Simulation summary

- β-Si3N4(0001) surface terminated with 6.0 NH2 and 6.0 NH per nm², band of the Ru-N stretch of NH bonded to Ru and Si (mixed with the skeletal bend at Si bonded to four N; one mode per cell) at the reacting site after the step N-H* + Ru(EtCp)(dmpd) → N-Ru(EtCp)* + Hdmpd (dmpd = 2,4-dimethylpentadienyl), cell area 1.5 nm²: rev-vdW-DF2 (remark: not checked against measurements; the product may have lower forms; less sure, as it couples to atoms that were held) absolute IR intensity A per cell (E-field perpendicular to the surface) 5.8 km/mol
- α-cristobalite SiO2(101) surface with 4.9 single silanol groups per nm², band of the bend of OH bonded to Hf (mixed with the torsion of OH bonded to Si; one mode per cell) at the reacting site after the step O-HfCl3* + H2O → O-HfCl2(OH)* + HCl (earlier: HfCl4 binds at O-H and loses Cl as HCl), cell area 1.6 nm²: PBEsol (remark: not checked against measurements; the product may have lower forms; less sure, as it couples to atoms that were held; rough, from few k-points) infrared band strength per cell, summed over the two in-plane axes 450 km/mol
- dimerized Si(100) slab (2×1 reconstruction, one terminal H per dimer atom), band of the twist of CH2 bonded to C and N (mixed with the rock of CH3 bonded to C; wag of CH2 bonded to C and N; 6 modes per cell) at the reacting site after the step Si-H* + Hf(NEt2)4 → Si-Hf(NEt2)3* + HNEt2, cell area 1.2 nm²: rev-vdW-DF2 (remark: not checked against measurements; the product may have lower forms) absolute IR intensity A per cell (E-field perpendicular to the surface) 12 km/mol
- hydroxylated m-HfO2(001) surface at a bridging OH coverage of 7.6 nm⁻², band of the Mo-O stretch of O bonded to Hf and Mo (one mode per cell) at the reacting site after the step O-H* + O-MoO2Cl* → (O)2MoO2* + HCl (earlier: MoO2Cl2 binds at O-H and loses Cl as HCl), cell area 1.1 nm²: r²SCAN+rVV10 (remark: not checked against measurements; the product may have lower forms) absolute IR intensity A per cell (E-field perpendicular to the surface) 26 km/mol
- amorphous InGaZnO4 with a surface OH density of 6.9 nm⁻², band of the O-H stretch of hydrogen-bonded OH bonded to Hf and In (one mode per cell) at the reacting site before the step O-H* + O-HfCl3* → (O)2HfCl2* + HCl (earlier: HfCl4 binds at O-H and loses Cl as HCl), cell area 1.2 nm²: PBEsol (remark: not checked against measurements; one small patch, and a learned potential made the glass; rough, from few k-points) infrared band strength per cell, summed over the two in-plane axes 1400 km/mol
- pristine Ru(0001), band of the Ru-O stretch of O bonded to Mo and Ru (mixed with the Mo-Cl stretch of Cl bonded to Mo; the higher in wavenumber of 2 such; one mode per cell) at the reacting site before the step MoO2Cl* → MoO2* + Cl* (earlier: MoO2Cl2 dissociates at its bond to Cl), cell area 1.0 nm²: PBEsol (remark: not checked against measurements) absolute IR intensity A per cell (E-field perpendicular to the surface) 17 km/mol
- hydroxylated m-ZrO2(001) surface at a bridging OH coverage of 7.5 nm⁻², band of the O-H stretch of OH bonded to two Zr (one mode per cell) at the reacting site after the step O-H* + MoO2Cl2 → O-MoO2Cl* + HCl, cell area 1.1 nm²: rev-vdW-DF2 (remark: not checked against measurements; the product may have lower forms) absolute IR intensity A per cell (E-field perpendicular to the surface) 28 km/mol